| Crystal | Case | Functional | Remark | Arrhenius activation energy of molecular desorption (400 °C) [eV] | Log10 of the rate constant of molecular desorption in s⁻¹ (250 °C) | Log10 of the rate constant of molecular desorption in s⁻¹ (400 °C) | Log10 of the rate constant of molecular desorption in s⁻¹ (550 °C) |
|---|---|---|---|---|---|---|---|
| amorphous HfO2 with 6.7 OH per nm² | MoO2Cl2 adsorbed on a full inhibitor layer of bis(dimethylamino)dimethylsilane (bound by SiMe2(NMe2)2 + H* → SiC4H12N* + C2H7N; 1.7 per nm²), less one molecule per cell,, 1.19 nm² cell | transition-state theory on rev-vdW-DF2//r2SCAN+rVV10 | not checked against measurements; one patch of a glass that a learned potential made; with estimated vibrations | 1.19 | 6.4 | 9.0 | 10.6 |